First-principles data

DFT-r2SCAN predicts that Na2Tl5Ag3Mg2Hg2S14 (C222, no. 21) has a calculated minimum direct energy gap of 0.52 eV.
r2SCAN+U gives AlTi3O8 (P-4m2, no. 115) an incompressibility of 191 GPa.
r2SCAN+rVV10 gives InAl4Sb4As (R3m) a crystal density of 4.50 g/cm³, an energy relative to competing phases of 32 meV per atom and an E_coh of 3.46 eV atom⁻¹.
r2SCAN+rVV10 gives Cs5Cd3F11 (P4/mmm, no. 123) a shear modulus of 19 GPa and a modulus of elasticity in tension of 51 GPa.
DFT-r2SCAN gives Ti4VN5 (Immm, no. 71) a highest magnetic moment on any atom of 1.46 Bohr magnetons, a spontaneous magnetization of 0.00 T, a magnitude of the spin polarization at the Fermi level of 0.00 % and a magnetic energy difference ΔE = E_other − EFM (lowest-energy other order) of -116 meV per magnetic atom.
r2SCAN+rVV10 gives Mg2Ga4O2S5Cl2 (P3m1) a formation energy from the elements of -1.46 eV atom⁻¹.
revTPSS gives Mg3B4 (R-3m, no. 166) a crystal density of 2.45 g/cm³ and a DOS(EF) of 0.25 per eV per atom.
r2SCAN+rVV10 gives ScGaO3 (C2/m, no. 12) an atomic volume of 11.7 Å^3/atom.
HSEsol gives Y2Ni2O7 (Fd-3m, no. 227) a formation energy from the elements of -2.18 eV atom⁻¹.
DFT-r2SCAN predicts that Co2GaGe (Fm-3m, no. 225) has a shear modulus of 56 GPa and a modulus of elasticity in tension of 152 GPa.
r2SCAN+U gives the neutral oxygen vacancy in gurimite (barium orthovanadate) a change in net magnetic moment per vacancy of 0.00 Bohr magnetons.
DFT-HSE06 gives SrAlSi5O2N7 (P1) a calculated E_gap of 4.75 eV.
r2SCAN+rVV10 gives Ga11AlO18 (Cm, no. 8) a formation energy from the elements of -2.25 eV atom⁻¹.
r2SCAN+rVV10 predicts that RbPt3In5Ga (P3m1, no. 156) has a crystal density of 9.09 g/cm³, an energy relative to competing phases of 45 meV per atom, an E_coh of 4.03 eV atom⁻¹ and a DOS(EF) of 0.47 per eV per atom.
DFT-r2SCAN gives Al3BN4 (Pmn2_1, no. 31) an atomic volume of 9.2 Å^3/atom.
DFT-r2SCAN predicts that lithium niobate-type magnesium titanium trioxide has a shear modulus of 90 GPa and a modulus of elasticity in tension of 230 GPa.
BEEF-vdW, on RPBE's structures gives a (001)-oriented surface of SrRh (I4_1/amd, no. 141) (slab: large) a ΔE_ads of H* (DFT, BEEF-vdW) of -0.46 eV, a ΔE_CH3* (BEEF-vdW) of 0.48 eV and a BEEF-vdW adsorption energy of H relative to that of CH3 of -0.94 eV.
DFT-r2SCAN gives SnNb8O21 (P2/c, no. 13) a shear modulus of 62 GPa and a modulus of elasticity in tension of 159 GPa.
DFT-r2SCAN gives Cu24AsSe9S2 (P1, no. 1) a formation energy from the elements of -0.12 eV atom⁻¹.
DFT (LDA) predicts that Th3P4-type Th3As4 has an incompressibility of 112 GPa.
DFT-r2SCAN gives Rb3Bi2ScO6 (P-3m1, no. 164) an incompressibility of 44 GPa.
DFT-r2SCAN predicts that the (100) surface of Hf3CoSi3 (C2/m) has a WF of 3.80 eV.
DFT-r2SCAN predicts that Ba6Ti3Te2O18 (Immm, no. 71) has a shear modulus of 68 GPa and a modulus of elasticity in tension of 171 GPa.
DFT-HSE06 predicts that MnTi3O8 (C2/m, no. 12) has an atomic volume of 12.3 Å^3/atom.
r2SCAN+rVV10 predicts that dysprosium sulfofluoride (DySF) (P4/nmm, no. 129) has an atomic volume of 15.9 Å^3/atom.
DFT-r2SCAN predicts that a (112)-oriented surface of TaNiPt2 (I4/mmm, no. 139) (spin polarization neglected) has a WF of 5.07 eV.
r2SCAN+rVV10 gives Ga4Sb3As (Pmn2_1, no. 31) a formation energy from the elements of -0.24 eV atom⁻¹.
a fit to the RPA's screening (on r2SCAN's bands) gives CsGaGe4Se10 (I-4, no. 82) a range-separation parameter of 1.07 Å⁻¹.
DFT-r2SCAN predicts that Sc2CI (P63/mmc) has a crystal density of 5.02 g/cm³, an energy relative to competing phases of 23 meV per atom, an E_coh of 5.13 eV atom⁻¹ and a DOS(EF) of 0.66 per eV per atom.
r2SCANh gives Lu3TaO7 (C222_1, no. 20) a total magnetic moment per atom of 0.00 μB/atom.
DFT-HSE06 predicts that La7YBi7IO32 (P1, no. 1) has a calculated E_gap of 1.45 eV.
DFT (LDA) gives ZrIrZn (Cmcm, no. 63) an incompressibility of 184 GPa.